Calculated properties

Zr2AgC (P63/mmc), +1% biaxial strain in the (0001) plane | PBEsol | strain perpendicular to the (0001) plane -0.806 %
rhombohedral BiTe (R-3m), +1.5% biaxial strain in the (0001) plane | PBEsol | strain perpendicular to the (0001) plane -2.923 %
trigonal ZrHfS4 (P-3m1), +4.5% biaxial strain in the (0001) plane | PBE+D3(BJ) | strain perpendicular to the (0001) plane -2.024 %
InGaS2 (P-6m2), +1% biaxial strain in the (0001) plane | PBE+D3(BJ) | strain perpendicular to the (0001) plane -0.615 %
LaYBr3Cl3 (P-6), +1.5% biaxial strain in the (0001) plane | PBE | strain perpendicular to the (0001) plane -1.413 %
rhombohedral FeRuBi2O6 (R3), -1.5% biaxial strain in the (0001) plane | PBE | strain perpendicular to the (0001) plane 2.364 %
rhombohedral GaInNSb (R3m), +0.8% biaxial strain in the (0001) plane | PBEsol | strain perpendicular to the (0001) plane -0.571 %
rhombohedral SnZn2GeO6 (R3), -1.5% biaxial strain in the (0001) plane | PBE | strain perpendicular to the (0001) plane 1.281 %